HSE06+BSE gives Ba3Sr3TiO8 (C2/m) a refractive index at 589 nm with excitons of 2.053.

r2SCAN predicts that Ga2Al5SiP2Sb6 (Cm) (close dopant pair) has a lattice constant a of 13.74 Å, a lattice constant b of 16.74 Å, a lattice constant c of 10.07 Å and a shortest distance between the two Si atoms of 3.928 Å.

PBEsol gives the (0 0 1) surface plane of MnP-type RhGe (film 6.5 angstroms in thickness) a work function of 4.68 eV.

PBEsol gives Al3In5P8 (C2/m) (remark: doubtful: the cell and its end members may not have kept one structure) an energy of mixing from AlP and InP in the P63/mmc structure of 53.83 meV/atom.

r²SCAN+rVV10 gives a Cd-on-In substitution (CdIn) in InAl4P2As3 (I-4m2) (1 out of 5) (remark: doubtful: the moment doesn't fit the electron count, so bands are partly filled on this k-mesh) a net spin moment of the cell of 0.630 μB and a largest spin moment on one atom of 0.045 μB.

HISS gives the (0 1 0) surface plane of Hf2N2O (P21/m) (film 3.4 angstroms in thickness) an ionization energy of 5.99 eV.

WC gives SrLaAg10 (Pmmm) a density of states within about 0.4 eV of the Fermi level of 0.495 states/eV per atom.

GAM predicts that the (0 0 1) surface plane of Ni2PtF8 (C2/m) (film 12.5 angstroms in thickness) (remark: not the ground state) has a net moment of 0.36 μB/atom.

MACE-MPA-0 (machine-learned potential) gives a neutral O vacancy (6-fold site) in Na4NpO5 (I4/m) (30-atom cell, from the pure elements) a defect formation energy of 5.05 eV.

PET-OMat-S (machine-learned potential) predicts that the (001) surface of VTaO4 (P21/c) (10.0 Å film) has a surface energy of 1.30 J/m2.

PBEsol predicts that BeS (P42/mnm) has a volume of 14.9 Å³/atom.

HSE06 predicts that Cd substituting for V in scheelite-type YVO4 (I41/a) (1 in 4) has a computed widest gap near the Fermi level of 1.543 eV, a computed gap between filled and empty levels of 0.140 eV, a net spin moment of the cell of 1.002 μB and a largest spin moment on one atom of 0.663 μB. Experimentally, undoped YVO4 (I41/amd) has a band gap of 3.5 eV.

r2SCAN predicts that Fe7Pt3Ni2 (P2/m) has a density of states within about 0.4 eV of the Fermi level of 0.633 states/eV per atom, a spin polarisation near the Fermi level of -58.50 % and a largest spin moment on one atom of 3.154 μB.

MACE-MPA-0 (machine-learned potential) predicts that a vanadium-on-Co substitution in beta-CoAl (1 out of 16) has a substitution energy of 1.51 eV.

r2SCAN predicts that a neutral Se-on-Sc antisite (SeSc) in YScSe2 (P4/mmm) (32 atoms per supercell) has a mean outward shift of the defect site's first shell of neighbours of 0.228 Å and a largest shift of a host atom of 1.007 Å.

rVV10 gives a neutral S vacancy (VS) (site 1 of 3) in TaMoS3Se (P-3m1) (36 atoms per supercell, pure elements as reference) a defect formation energy of 3.30 eV.

PET-OMat-S (machine-learned potential) predicts that a Zn-on-Pd substitution (ZnPd) (site 4 of 4) in ZrMn2Pd9 (P4/mmm) (1 out of 18) has a substitution energy of -0.32 eV.

r2SCAN gives the (0 0 1) surface plane of FePd5Cu6 (Immm) (film 11.5 angstroms in thickness) a computed band gap of 0.00 eV.

evGW@r²SCAN predicts that a neutral P-on-Sb antisite (PSb) (next to 4 Ga) in InGa7P6Sb2 (Pm) (32 atoms per supercell) has a computed widest gap near the Fermi level of 1.287 eV and a computed gap between filled and empty levels of 1.287 eV.

SCAN gives MgTe (Fm-3m) a median energy of the optical transitions of 4.816 eV.

HSE06 gives the (110) surface of Cs2KInCl6 (Fm-3m) (15.4 Å film) a computed smallest direct gap of 4.851 eV.

LDA predicts that an O-on-N substitution (ON) (1-fold site) in LiN3 (R-3m) (1 out of 24) (remark: doubtful: the cell's symmetry or starting geometry may have kept it from a lower structure) has a largest spin moment on one atom of 0.329 μB.

PBEsol predicts that the (10-10) surface of La6In2Al (P-62m) (21.9 Å film) has a surface energy of 0.95 J/m2.

HSE06 predicts that the (0 0 1) surface plane of Sn4S5 (I4/m) (film 11.1 angstroms in thickness) (remark: doubtful: it includes the strain energy of another functional's geometry) has a surface energy of 0.16 J/m2.